Computed values

r2SCAN+rVV10 run on Cc Cu2GeSe3(010) on Pnma GeSe(001) finished: work of separation = 0.46 J/m², shortest distance across = 2.45 Å, interface dipole = 0.68 eV
r2SCAN+rVV10 run on Bi2GeO5 (100) [Cmc2_1]/hafnium triselenide (001) [P2_1/m] junction finished: work of separation = 0.30 J/m², shortest distance across = 3.15 Å, interface dipole = 0.35 eV
r2SCAN+rVV10 run on divanadium carbide (110) [Pbcn]/tellurium (10-10) [P3_121] junction (remark: this method failed a lab check: work of separation) finished: work of separation = 3.78 J/m²
r2SCAN+rVV10 run on P63/mmc ZrNi3(0001) on Pm-3m YbHg(111) finished: work of separation = 3.01 J/m², shortest distance across = 2.63 Å, contact potential = 1.08 eV
r2SCAN+rVV10 run on molybdenum disilicide (001) [I4/mmm]/titanium diantimonide (101) [I4/mcm] junction finished: work of separation = 2.14 J/m², shortest distance across = 2.44 Å, contact potential = 0.30 eV
r2SCAN+rVV10 run on Pd3Te2 (010) [Cmcm]/titanium nickel tin (110) [F-43m] junction (remark: this method failed a lab check: work of separation) finished: work of separation = 2.40 J/m²
r2SCAN+rVV10 run on silver chloride (110) [Fm-3m]/calcium sulfate (001) [Cmcm] junction finished: work of separation = 0.54 J/m², shortest distance across = 2.27 Å, interface dipole = 0.38 eV
r2SCAN+rVV10 run on BaSiN2 (010) [Cmce]/KLaO2 (10-14) [R-3m] junction finished: work of separation = 0.66 J/m², shortest distance across = 2.67 Å, interface dipole = -0.57 eV